| Crystal | Symmetry | System | Theory | Result |
|---|---|---|---|---|
| CrB-type niobium monoboride | Cmcm | (010) in-plane biaxial strain of +2% | r²SCAN | reflectance R at λ = 589 nm 52.77 %; real refractive index (589 nm) 3.163; k at 589 nm 3.076; real refractive index (193 nm) 2.001; k at 193 nm 2.206 |
| BiMn₂Na₃O₆ | C2 | - | PBEsol+SOC | magnetic moment per atom 0.00 Bohr magnetons per atom |
| Zn₂Mg₂SeTe₃ | P3m1 | - | r²SCAN | computed Eg (direct) 2.020 eV |
| cubic pyrochlore calcium pyrotantalate | - | (001) in-plane biaxial strain of +2% | r²SCAN | reciprocal of the direction-averaged inverse hole effective mass 1.755 m₀; strain energy 9.519 meV/atom; mean in-plane stress (negative in compression) 6.024 GPa |
| PtPd2Al | Fmmm | -2% uniaxial strain along [100] | GGA-PBEsol | V/N 14.4 Å³ per atom |
| Cd2MgZn3S6 | Pm | - | PBE0-1/3 | computed Eg (direct) 4.068 eV |
| GaInMo₂O₈ | Imm2 | [001], [010] shear strain component = +1.5% | MACE-MPA-0 (machine-learned potential) | strain energy 0.695 meV/atom; shear stress τ 1.250 GPa |
| In₃BN₂Sb₂ | Pm | - | r²SCAN+D3(BJ) | enthalpy of formation -0.05 eV atom⁻¹ |